With DFT-r2SCAN, we obtain for Ru2PdGa3 [P4/mmm] an unscreened free-carrier plasma energy ħω_p of 5.29 eV, a smallest principal value of unscreened ħω_p of 3.76 eV, a ħω of the lowest plasmon of 19.48 eV, a solar absorptance α$_{s}$ (opaque) of 45 %, a T$_{lum}$ (film thickness 10 nm) of 32 % and a hyperbolic spectral bandwidth Δ(ħω) of 0.00 eV. With DFT-r2SCAN, we obtain for Ga$_{2}$In$_{2}$Pd$_{3}$ [Immm, No. 71] an unscreened free-carrier plasma energy ħω_p of 6.26 eV, a smallest principal value of unscreened ħω_p of 4.98 eV, a ħω of the lowest plasmon of 12.90 eV, a Q$_{LSP}$ (−ε′/ε″) at 633 nm of 0.24, a solar absorptance α$_{s}$ (opaque) of 36 % and a T$_{lum}$ (film thickness 10 nm) of 27 %. Calculations on Sc5NiPt4 [P4/mmm] with DFT-r2SCAN yield an unscreened free-carrier plasma energy ħω_p of 6.71 eV, a smallest principal value of unscreened ħω_p of 6.21 eV, a ħω of the lowest plasmon of 12.24 eV, a Q$_{LSP}$ (−ε′/ε″) at 633 nm of 0.83, a solar absorptance α$_{s}$ (opaque) of 36 % and a T$_{lum}$ (film thickness 10 nm) of 55 %. With DFT-r2SCAN, we obtain for PtSe$_{3}$Y$_{4}$ [Cmmm, No. 65] an unscreened free-carrier plasma energy ħω_p of 2.72 eV, a smallest principal value of unscreened ħω_p of 2.47 eV, a ħω of the lowest plasmon of 15.61 eV, a solar absorptance α$_{s}$ (opaque) of 58 %, a T$_{lum}$ (film thickness 10 nm) of 56 % and a hyperbolic spectral bandwidth Δ(ħω) of 0.00 eV. Calculations on Ag$_{4}$Ba [Fmmm, No. 69] with DFT-r2SCAN yield an unscreened free-carrier plasma energy ħω_p of 4.14 eV, a smallest principal value of unscreened ħω_p of 2.88 eV, a ħω of the lowest plasmon of 7.35 eV, a Q$_{LSP}$ (−ε′/ε″) at 633 nm of 0.46, a solar absorptance α$_{s}$ (opaque) of 33 % and a T$_{lum}$ (film thickness 10 nm) of 33 %. With DFT-r2SCAN, we obtain for Y2MgCu3Ge4 [P-4m2] an unscreened free-carrier plasma energy ħω_p of 4.25 eV, a smallest principal value of unscreened ħω_p of 2.15 eV, a ħω of the lowest plasmon of 15.26 eV, a solar absorptance α$_{s}$ (opaque) of 44 %, a T$_{lum}$ (film thickness 10 nm) of 23 % and a hyperbolic spectral bandwidth Δ(ħω) of 0.03 eV. Calculations on YAlSn2 [P4/mmm] with DFT-r2SCAN yield an unscreened free-carrier plasma energy ħω_p of 7.07 eV, a smallest principal value of unscreened ħω_p of 6.97 eV, a ħω of the lowest plasmon of 14.17 eV, a Q$_{LSP}$ (−ε′/ε″) at 633 nm of 0.74, a solar absorptance α$_{s}$ (opaque) of 25 % and a T$_{lum}$ (film thickness 10 nm) of 18 %. With DFT-r2SCAN, we obtain for Nb3W2B6 [Cmmm] an unscreened free-carrier plasma energy ħω_p of 5.47 eV, a smallest principal value of unscreened ħω_p of 4.70 eV, a ħω of the lowest plasmon of 23.93 eV, a Q$_{LSP}$ (−ε′/ε″) at 633 nm of 0.23, a solar absorptance α$_{s}$ (opaque) of 36 % and a T$_{lum}$ (film thickness 10 nm) of 27 %. Calculations on CuRhTi$_{2}$ [I4/mmm, No. 139] with DFT-r2SCAN yield an unscreened free-carrier plasma energy ħω_p of 3.94 eV, a smallest principal value of unscreened ħω_p of 3.80 eV, a ħω of the lowest plasmon of 14.09 eV, a Q$_{LSP}$ (−ε′/ε″) at 633 nm of 0.17, a solar absorptance α$_{s}$ (opaque) of 42 % and a T$_{lum}$ (film thickness 10 nm) of 33 %. Calculations on Bi$_{2}$RuSn$_{6}$ [P$\bar{6}$2m, No. 189] with r²SCAN+rVV10 yield an unscreened free-carrier plasma energy ħω_p of 4.23 eV, a smallest principal value of unscreened ħω_p of 3.83 eV, a ħω of the lowest plasmon of 14.89 eV, a Q$_{LSP}$ (−ε′/ε″) at 633 nm of 0.22, a solar absorptance α$_{s}$ (opaque) of 32 % and a T$_{lum}$ (film thickness 10 nm) of 14 %. Calculations on Al$_{2}$IrPdSr [P4/nmm, No. 129] with DFT-r2SCAN yield an unscreened free-carrier plasma energy ħω_p of 4.48 eV, a smallest principal value of unscreened ħω_p of 3.58 eV, a ħω of the lowest plasmon of 14.14 eV, a Q$_{LSP}$ (−ε′/ε″) at 633 nm of 0.44, a solar absorptance α$_{s}$ (opaque) of 35 % and a T$_{lum}$ (film thickness 10 nm) of 30 %. Calculations on Cu$_{4}$Pd$_{5}$Ti [P4/mmm, No. 123] with DFT-r2SCAN yield an unscreened free-carrier plasma energy ħω_p of 3.51 eV, a smallest principal value of unscreened ħω_p of 3.38 eV, a Q$_{LSP}$ (−ε′/ε″) at 633 nm of 0.39, a solar absorptance α$_{s}$ (opaque) of 37 %, a T$_{lum}$ (film thickness 10 nm) of 22 % and a hyperbolic spectral bandwidth Δ(ħω) of 0.00 eV. With DFT-r2SCAN, we obtain for Cu$_{5}$P$_{3}$Sr [Cmcm, No. 63] an unscreened free-carrier plasma energy ħω_p of 3.45 eV, a smallest principal value of unscreened ħω_p of 2.24 eV, a ħω of the lowest plasmon of 16.15 eV, a solar absorptance α$_{s}$ (opaque) of 53 %, a T$_{lum}$ (film thickness 10 nm) of 38 % and a hyperbolic spectral bandwidth Δ(ħω) of 0.00 eV. Calculations on Sr2Pt7ZnP3 [I-4m2] with DFT-r2SCAN yield an unscreened free-carrier plasma energy ħω_p of 2.57 eV, a smallest principal value of unscreened ħω_p of 1.21 eV, a ħω of the lowest plasmon of 14.78 eV, a Q$_{LSP}$ (−ε′/ε″) at 633 nm of 0.12, a solar absorptance α$_{s}$ (opaque) of 42 % and a T$_{lum}$ (film thickness 10 nm) of 28 %. With DFT-r2SCAN, we obtain for Ir$_{5}$MgZr$_{4}$ [P4/mmm, No. 123] an unscreened free-carrier plasma energy ħω_p of 5.21 eV, a smallest principal value of unscreened ħω_p of 1.73 eV, a ħω of the lowest plasmon of 14.40 eV, a Q$_{LSP}$ (−ε′/ε″) at 633 nm of 0.12, a solar absorptance α$_{s}$ (opaque) of 41 % and a T$_{lum}$ (film thickness 10 nm) of 32 %. With DFT-r2SCAN, we obtain for Mg4Ga2Bi [I-4m2] an unscreened free-carrier plasma energy ħω_p of 3.66 eV, a smallest principal value of unscreened ħω_p of 3.44 eV, a ħω of the lowest plasmon of 12.68 eV, a Q$_{LSP}$ (−ε′/ε″) at 633 nm of 0.24, a solar absorptance α$_{s}$ (opaque) of 33 % and a T$_{lum}$ (film thickness 10 nm) of 17 %. With DFT-r2SCAN, we obtain for Ag$_{3}$Ga$_{8}$ [Pm$\bar{3}$m, No. 221] an unscreened free-carrier plasma energy ħω_p of 6.46 eV, a ħω of the lowest plasmon of 13.07 eV, a Q$_{LSP}$ (−ε′/ε″) at 633 nm of 1.5, a solar absorptance α$_{s}$ (opaque) of 18 %, a T$_{lum}$ (film thickness 10 nm) of 17 % and a mean ε2 over 800–2500 nm (interband only, no Drude term) of 78. With DFT-r2SCAN, we obtain for AuCaGaIn [Cmc2$_{1}$, No. 36] an unscreened free-carrier plasma energy ħω_p of 4.70 eV, a smallest principal value of unscreened ħω_p of 4.34 eV, a ħω of the lowest plasmon of 11.88 eV, a Q$_{LSP}$ (−ε′/ε″) at 633 nm of 0.13, a solar absorptance α$_{s}$ (opaque) of 39 % and a T$_{lum}$ (film thickness 10 nm) of 23 %. Calculations on Ba2MgRh [R3m] with r²SCAN+rVV10 yield an unscreened free-carrier plasma energy ħω_p of 2.46 eV, a smallest principal value of unscreened ħω_p of 2.28 eV, a ħω of the lowest plasmon of 6.29 eV, a Q$_{LSP}$ (−ε′/ε″) at 633 nm of 0.07, a solar absorptance α$_{s}$ (opaque) of 48 % and a T$_{lum}$ (film thickness 10 nm) of 34 %. With DFT-r2SCAN, we obtain for PdPt [Pmmn, No. 59] an unscreened free-carrier plasma energy ħω_p of 6.71 eV, a smallest principal value of unscreened ħω_p of 6.43 eV, a Q$_{LSP}$ (−ε′/ε″) at 633 nm of 0.99, a solar absorptance α$_{s}$ (opaque) of 22 %, a T$_{lum}$ (film thickness 10 nm) of 20 % and a hyperbolic spectral bandwidth Δ(ħω) of 0.00 eV. With DFT-r2SCAN, we obtain for AuBa$_{2}$Rh [Amm2, No. 38] an unscreened free-carrier plasma energy ħω_p of 1.75 eV, a smallest principal value of unscreened ħω_p of 1.39 eV, a ħω of the lowest plasmon of 7.76 eV, a solar absorptance α$_{s}$ (opaque) of 49 %, a T$_{lum}$ (film thickness 10 nm) of 30 % and a hyperbolic spectral bandwidth Δ(ħω) of 0.00 eV. Calculations on Au$_{2}$Ge$_{4}$La$_{3}$ [C2/m, No. 12] with DFT-r2SCAN yield an unscreened free-carrier plasma energy ħω_p of 2.70 eV, a smallest principal value of unscreened ħω_p of 1.93 eV, a ħω of the lowest plasmon of 12.87 eV, a solar absorptance α$_{s}$ (opaque) of 50 %, a T$_{lum}$ (film thickness 10 nm) of 29 % and a hyperbolic spectral bandwidth Δ(ħω) of 0.00 eV. With DFT-r2SCAN, we obtain for Al$_{2}$RhSc$_{6}$ [P$\bar{6}$2m, No. 189] an unscreened free-carrier plasma energy ħω_p of 2.68 eV, a smallest principal value of unscreened ħω_p of 1.74 eV, a ħω of the lowest plasmon of 13.36 eV, a Q$_{LSP}$ (−ε′/ε″) at 633 nm of 0.14, a solar absorptance α$_{s}$ (opaque) of 46 % and a T$_{lum}$ (film thickness 10 nm) of 37 %. With DFT-r2SCAN, we obtain for AgPt$_{2}$Rh [P4/mmm, No. 123] an unscreened free-carrier plasma energy ħω_p of 6.27 eV, a smallest principal value of unscreened ħω_p of 5.19 eV, a Q$_{LSP}$ (−ε′/ε″) at 633 nm of 0.68, a solar absorptance α$_{s}$ (opaque) of 27 %, a T$_{lum}$ (film thickness 10 nm) of 18 % and a hyperbolic spectral bandwidth Δ(ħω) of 0.00 eV. With DFT-r2SCAN, we obtain for Cu6Zn6In [Immm] an unscreened free-carrier plasma energy ħω_p of 5.83 eV, a smallest principal value of unscreened ħω_p of 5.42 eV, a ħω of the lowest plasmon of 12.11 eV, a Q$_{LSP}$ (−ε′/ε″) at 633 nm of 1.1, a solar absorptance α$_{s}$ (opaque) of 22 % and a T$_{lum}$ (film thickness 10 nm) of 16 %. Calculations on La$_{6}$P$_{2}$SbSe$_{3}$ [C2/m, No. 12] with r²SCAN+rVV10 yield an unscreened free-carrier plasma energy ħω_p of 3.31 eV, a smallest principal value of unscreened ħω_p of 2.87 eV, a ħω of the lowest plasmon of 1.45 eV, a width of the transparent window on the high-energy side of the plasmon of 0.24 eV, a solar absorptance α$_{s}$ (opaque) of 60 % and a T$_{lum}$ (film thickness 10 nm) of 63 %. Calculations on GaScZn [P6$_{3}$mc, No. 186] with DFT-r2SCAN yield an unscreened free-carrier plasma energy ħω_p of 2.47 eV, a smallest principal value of unscreened ħω_p of 1.64 eV, a ħω of the lowest plasmon of 14.19 eV, a Q$_{LSP}$ (−ε′/ε″) at 633 nm of 0.19, a solar absorptance α$_{s}$ (opaque) of 45 % and a T$_{lum}$ (film thickness 10 nm) of 27 %. With DFT-r2SCAN, we obtain for Hf$_{5}$Sc [P$\bar{6}$2m, No. 189] an unscreened free-carrier plasma energy ħω_p of 3.40 eV, a smallest principal value of unscreened ħω_p of 3.11 eV, a ħω of the lowest plasmon of 16.37 eV, a solar absorptance α$_{s}$ (opaque) of 43 %, a T$_{lum}$ (film thickness 10 nm) of 18 % and a hyperbolic spectral bandwidth Δ(ħω) of 0.00 eV. Calculations on Ag$_{3}$CaLa$_{2}$ [P4/mmm, No. 123] with DFT-r2SCAN yield an unscreened free-carrier plasma energy ħω_p of 4.35 eV, a smallest principal value of unscreened ħω_p of 3.67 eV, a ħω of the lowest plasmon of 10.57 eV, a Q$_{LSP}$ (−ε′/ε″) at 633 nm of 0.47, a solar absorptance α$_{s}$ (opaque) of 39 % and a T$_{lum}$ (film thickness 10 nm) of 41 %. With DFT-r2SCAN, we obtain for Al$_{6}$TiV [P4/mmm, No. 123] an unscreened free-carrier plasma energy ħω_p of 2.59 eV, a smallest principal value of unscreened ħω_p of 2.21 eV, a ħω of the lowest plasmon of 16.95 eV, a solar absorptance α$_{s}$ (opaque) of 47 %, a T$_{lum}$ (film thickness 10 nm) of 14 % and a hyperbolic spectral bandwidth Δ(ħω) of 0.00 eV. With DFT-r2SCAN, we obtain for Ga$_{3}$Si$_{2}$Sr$_{3}$ [Cmcm, No. 63] an unscreened free-carrier plasma energy ħω_p of 2.59 eV, a smallest principal value of unscreened ħω_p of 1.32 eV, a ħω of the lowest plasmon of 12.40 eV, a solar absorptance α$_{s}$ (opaque) of 54 %, a T$_{lum}$ (film thickness 10 nm) of 30 % and a hyperbolic spectral bandwidth Δ(ħω) of 0.38 eV. Calculations on MoNi$_{6}$Zn [P4/mmm, No. 123] with DFT-r2SCAN yield an unscreened free-carrier plasma energy ħω_p of 2.17 eV, a smallest principal value of unscreened ħω_p of 2.04 eV, a ħω of the lowest plasmon of 11.32 eV, a Q$_{LSP}$ (−ε′/ε″) at 633 nm of 0.26, a solar absorptance α$_{s}$ (opaque) of 32 % and a T$_{lum}$ (film thickness 10 nm) of 11 %.